{"compound": "W", "space_group": "Pm-3n", "system": "vanadium diffusion by exchange with a vacancy, substituting for W, as a complex with a vacant W site", "method": "DFT-r2SCAN", "net Bader charge of the V atom in the transition state [e]": 0.78, "local magnetic moment on V in the transition state [μ_B]": 0, "transition-state relaxation volume [Å^3]": -8.8, "minimum V-W distance at the transition state [angstrom]": 2.46}
{"compound": "W2C", "space_group": "P-31m", "system": "V migration by the interstitial mechanism", "method": "DFT-r2SCAN", "Q_Bader(V), lowest-energy state [e]": 0.91, "magnetic moment of the vanadium atom in the minimum-energy configuration [μ_B]": 0, "relaxation volume in the lowest-energy state [Å^3]": 12.2, "minimum V-C distance in the ground state [angstrom]": 2.17, "minimum V-W distance in the ground state [angstrom]": 2.30}
{"compound": "TiAlN2", "space_group": "I41/amd", "system": "V migration by the interstitial mechanism, an ordered alloy", "method": "DFT-r2SCAN", "net Bader charge of the V atom in the transition state [e]": 0.31, "local magnetic moment on V in the transition state [μ_B]": 0.46, "transition-state relaxation volume [Å^3]": 23.1, "minimum V-N distance at the transition state [angstrom]": 1.85, "minimum V-Al distance at the transition state [angstrom]": 2.20, "minimum V-Ti distance at the transition state [angstrom]": 2.31}
{"compound": "TaB2", "space_group": "P6/mmm", "system": "vanadium-on-tantalum substitution", "method": "DFT-r2SCAN", "partial charge on vanadium from Bader analysis [e]": 1.26, "local magnetic moment on V [μ_B]": 1.18, "Ω_rel [Å^3]": -2.6, "minimum V-B distance [angstrom]": 2.40, "minimum V-Ta distance [angstrom]": 3.09}